[DD-PBE0 on HSE06 geometries] rutile GeO2 [P42/mnm], Rh on Ge's site, charge +1, spin 1, about D2h symmetry, nucleus: Ge with 6 O at 1.85 to 1.91 Å, 2.93 Å from the atom with the most spin, mean of 2 alike: CQ(⁷³Ge) = 19.2 MHz, atomic spin population (Voronoi partitioning) = -0.004 electrons